Q: What does DFT-HSE06 give for Mn on the Ti site in rutile TiO<sub>2</sub> (charge -2, spin 5/2, about D2h symmetry, nucleus: Ti with 6 O at 1.87 to 1.99 Å, 3.56 Å from the atom with the most spin, mean of 4 alike) (remark: not checked against measurements)?
A: The ⁴⁷Ti quadrupolar coupling constant is -27.2 MHz and the quadrupolar asymmetry parameter η<sub>Q</sub> is 0.38.